crystal; case; method; remark; result
α-Ga2O3 (R-3c) with Cl/(Cl+O) = 4.17% (2.6×10²¹ cm⁻³); periodic array of neutral dopants, at the undoped r2SCAN lattice, no spin-orbit coupling; HSE06 on r2SCAN geometries; not checked against measurements; Fermi energy measured from the bottom of the conduction band 1.878 eV
GaP (F-43m) with a substitutional silicon concentration of 1.5×10²¹ cm⁻³ (6.25% of the gallium sublattice); periodic array of neutral dopants, at the undoped r2SCAN lattice, no spin-orbit coupling; LAK on r2SCAN geometries; "not checked against measurements; the sampled k-points may miss some valleys"; EF − EC (undoped host with the same number of electrons in jellium) 0.306 eV
GaP (F-43m) with Te on 3.12% of the P sites (7.7×10²⁰ cm⁻³); periodic array of neutral dopants, at the undoped r2SCAN lattice, no spin-orbit coupling; TASK on r2SCAN geometries; not checked against measurements; "εF − εc for rigid undoped-host bands at matched electron concentration 0.220 eV; DOS at the Fermi level in the rigid-band approximation (undoped host, same electron density) 6.2e+21 per eV per cm³"
Zn2SnO4 (P4122) doped to 1.5×10²¹ cm⁻³ with Mo on the Zn sublattice (6.25% of sites); periodic array of neutral dopants, site beside 6 O, at the undoped r2SCAN lattice, no spin-orbit coupling; HSE06 on r2SCAN geometries; not checked against measurements; EF − EC (undoped host with the same number of electrons in jellium) 1.439 eV
γ-InSe (R3m) with 2 % of the In atoms substituted by Si, i.e. 3.4×10²⁰ Si per cm³; bulk layered crystal, periodic array of neutral dopants, site beside 3 Se and 1 In (in its layer's lower half, along z), at the undoped r2SCAN+rVV10 lattice, site symmetry 3m, no spin-orbit coupling; TASK on r2SCAN+rVV10 geometries; "not checked against measurements; another form is close in energy, and other methods may prefer it"; "εF − εc for rigid undoped-host bands at matched electron concentration 0.629 eV; DOS at the Fermi level in the rigid-band approximation (undoped host, same electron density) 2.5e+21 per eV per cm³"
CdSe:I (wurtzite, P6₃mc) with I replacing 1.39% of the Se atoms (2.4×10²⁰ cm⁻³); periodic array of neutral dopants, at the undoped r2SCAN+rVV10 lattice, no spin-orbit coupling; LAK on r2SCAN geometries; not checked against measurements; Fermi energy measured from the bottom of the conduction band 0.735 eV
GaSb (F-43m) with a substitutional germanium concentration of 1.1×10²¹ cm⁻³ (6.25% of the gallium sublattice); periodic array of neutral dopants, at the undoped r2SCAN+rVV10 lattice, no spin-orbit coupling; HSE06 on r2SCAN geometries; "not checked against measurements; the sampled k-points may miss some valleys"; EF − EC (undoped host with the same number of electrons in jellium) 0.612 eV
BP (F-43m) with a substitutional sulfur concentration of 2.7×10²¹ cm⁻³ (6.25% of the phosphorus sublattice); periodic array of neutral dopants, at the undoped r2SCAN lattice, no spin-orbit coupling; TASK on r2SCAN geometries; not checked against measurements; Fermi energy measured from the bottom of the conduction band 0.475 eV
Pmc21 MgZnO2 doped with 2.6×10^21 cm^-3 In on Zn sites (12.5% substitution); ordered alloy, periodic array of neutral dopants, at the undoped r2SCAN lattice, no spin-orbit coupling; r2SCAN meta-GGA; not checked against measurements; "εF − εc for rigid undoped-host bands at matched electron concentration 1.563 eV; DOS at the Fermi level in the rigid-band approximation (undoped host, same electron density) 3.4e+21 per eV per cm³"
InSb (F-43m) with S on 6.25% of the Sb sites (9.0×10²⁰ cm⁻³); periodic array of neutral dopants, at the undoped r2SCAN+rVV10 lattice, no spin-orbit coupling; LAK on r2SCAN geometries; not checked against measurements; "εF − εc for rigid undoped-host bands at matched electron concentration 0.999 eV; DOS at the Fermi level in the rigid-band approximation (undoped host, same electron density) 4.1e+21 per eV per cm³"
Si-substituted InAlP2 (P-4m2, 6.25% of In atoms replaced, dopant density 6.8×10²⁰ cm⁻³); ordered alloy, periodic array of neutral dopants, at the undoped r2SCAN lattice, no spin-orbit coupling; TASK on r2SCAN geometries; "not checked against measurements; the band is ill-defined at some k-points; the sampled k-points may miss some valleys"; Fermi energy measured from the bottom of the conduction band 0.141 eV
anatase TiO2 (I41/amd) with W on 6.25% of the Ti sites (1.8×10²¹ cm⁻³); periodic array of neutral dopants, at the undoped r2SCAN lattice, no spin-orbit coupling; r2SCAN meta-GGA; "not checked against measurements; the band is ill-defined at some k-points; the Fermi level is uncertain"; Fermi energy measured from the bottom of the conduction band 0.738 eV
Zn2SnO4 (P4122) doped to 1.5×10²¹ cm⁻³ with In on the Zn sublattice (6.25% of sites); periodic array of neutral dopants, site beside 6 O, at the undoped r2SCAN lattice, site symmetry 2, no spin-orbit coupling; LAK on r2SCAN geometries; "not checked against measurements; another form is close in energy, and other methods may prefer it"; "εF − εc for rigid undoped-host bands at matched electron concentration 1.361 eV; DOS at the Fermi level in the rigid-band approximation (undoped host, same electron density) 2.2e+21 per eV per cm³"
cubic In2O3 (space group Ia-3) in which Cl replaces 1.04% of the O atoms (4.8×10²⁰ cm⁻³); periodic array of neutral dopants, at the undoped r2SCAN lattice, no spin-orbit coupling; TASK on r2SCAN geometries; not checked against measurements; EF − EC (undoped host with the same number of electrons in jellium) 0.761 eV
Pmc21 MgZnO2 doped with 1.3×10^21 cm^-3 H on O sites (3.12% substitution); ordered alloy, periodic array of neutral dopants, site beside 2 Mg and 2 Zn, at the undoped r2SCAN lattice, site symmetry m, no spin-orbit coupling; r2SCAN meta-GGA; "not checked against measurements; another form is close in energy, and other methods may prefer it"; EF − EC (undoped host with the same number of electrons in jellium) 1.101 eV
Zn2SnO4 (P4122) doped to 1.5×10²¹ cm⁻³ with W on the Zn sublattice (6.25% of sites); periodic array of neutral dopants, site beside 6 O, at the undoped r2SCAN lattice, site symmetry 2, no spin-orbit coupling; TASK on r2SCAN geometries; not checked against measurements; EF − EC (undoped host with the same number of electrons in jellium) 1.301 eV
c-SrTiO3:Nb (Pm-3m) with Nb_Ti on 12.5% of Ti sites, 2.1×10²¹ cm⁻³; periodic array of neutral dopants, at the undoped r2SCAN lattice, no spin-orbit coupling; LAK on r2SCAN geometries; "not checked against measurements; forms that distort the whole host were lower"; "εF − εc for rigid undoped-host bands at matched electron concentration 0.214 eV; DOS at the Fermi level in the rigid-band approximation (undoped host, same electron density) 1.7e+22 per eV per cm³"
CdSe:Al (wurtzite, P63mc) with Al_Cd on 6.25% of the Cd sublattice, 1.1×10²¹ cm⁻³; periodic array of neutral dopants, at the undoped r2SCAN+rVV10 lattice, no spin-orbit coupling; TASK on r2SCAN geometries; not checked against measurements; EF − EC (undoped host with the same number of electrons in jellium) 1.375 eV
GaP (F-43m) with a substitutional selenium concentration of 1.5×10²¹ cm⁻³ (6.25% of the phosphorus sublattice); periodic array of neutral dopants, at the undoped r2SCAN lattice, no spin-orbit coupling; r2SCAN meta-GGA; "not checked against measurements; the sampled k-points may miss some valleys"; Fermi energy measured from the bottom of the conduction band 0.334 eV
Hf-doped Zn2SnO4 (P4122) with 3.12% of the Zn sites substituted (7.7×10²⁰ cm⁻³); periodic array of neutral dopants, site beside 6 O, at the undoped r2SCAN lattice, no spin-orbit coupling; TASK on r2SCAN geometries; not checked against measurements; EF − EC (undoped host with the same number of electrons in jellium) 1.300 eV
BP (F-43m) with a substitutional selenium concentration of 1.3×10²¹ cm⁻³ (3.12% of the phosphorus sublattice); periodic array of neutral dopants, at the undoped r2SCAN lattice, no spin-orbit coupling; TASK on r2SCAN geometries; not checked against measurements; EF − EC (undoped host with the same number of electrons in jellium) 0.318 eV
Pmc21 MgZnO2 doped with 1.3×10^21 cm^-3 Ce on Mg sites (6.25% substitution); ordered alloy, periodic array of neutral dopants, at the undoped r2SCAN lattice, no spin-orbit coupling; LAK on r2SCAN geometries; not checked against measurements; "εF − εc for rigid undoped-host bands at matched electron concentration 1.084 eV; DOS at the Fermi level in the rigid-band approximation (undoped host, same electron density) 2.3e+21 per eV per cm³"
F-43m AlP containing 7.6×10²⁰ cm⁻³ of Se_P defects (3.12% of P sites); periodic array of neutral dopants, at the undoped r2SCAN lattice, no spin-orbit coupling; TASK on r2SCAN geometries; not checked against measurements; EF − EC (undoped host with the same number of electrons in jellium) 0.376 eV
In_Zn-doped MgZnO2 (Pmc2_1, 3.12% of Zn sites, 6.6×10^20 cm^-3); ordered alloy, periodic array of neutral dopants, at the undoped r2SCAN lattice, no spin-orbit coupling; LAK on r2SCAN geometries; not checked against measurements; EF − EC (undoped host with the same number of electrons in jellium) 0.741 eV